[HSE06] AsCdPSi (I2₁2₁2₁): theoretical band-gap energy = 1.85 eV
[HSE06] Li₅Mn₆O₁₂ (P1): theoretical band-gap energy = 2.70 eV
[r2SCAN] Cu₄FePd₁₅ (P4/mmm): theoretical band-gap energy = 0.00 eV
[HSE06] MnTeSe4 (C2/m): theoretical band-gap energy = 0.00 eV
[GW (G0W0 from r2SCAN)] BiO₆ScW (P3̄1c): theoretical band-gap energy = 2.78 eV
[HSE06] perovskite strontium hafnium sulfide (Pnma): theoretical band-gap energy = 1.51 eV
[HSE06] Li5ScCl8 (Cmmm): theoretical band-gap energy = 5.54 eV
[HSE06] AsHg (R3̄m): theoretical band-gap energy = 0.27 eV
[HSE06] Ruddlesden-Popper Nd₄Ni₃O₁₀ (P2₁/c) (remark: 4f levels left out): theoretical band-gap energy = 0.00 eV
[HSE06] Na3VO3Se (R3c): theoretical band-gap energy = 4.09 eV
[HSE06] C₁₄H₂₀O₄ (P1̄): theoretical band-gap energy = 5.93 eV
[HSE06] KO₅Sr₂Ta (Immm): theoretical band-gap energy = 4.92 eV